At the hybrid DFT (HSE06) level, BaSrHf2O6 in Pmm2 shows a calculated smallest direct gap of 5.474 eV.

According to DFT-PBE, La₂Sn in P6₃/mmc has a density of 6.803 g/cm³, a mean distance to the nearest neighbour of 3.341 Å, a lattice constant a of 5.674 Å, a lattice constant c of 6.942 Å and a mean distance from the Sn site to its 11 nearest neighbours of 3.547 Å.

At the rev-vdW-DF2 level, SnMoS2Se2 in P3m1 shows a lattice constant a of 3.551 Å, a lattice constant c of 12.00 Å, a density of 5.536 g/cm³ and a mean distance to the nearest neighbour of 2.552 Å.

According to DFT-PBE, HfZrSiGeO₈ in I4̄m2 has a volume of 11.5 Å³/atom.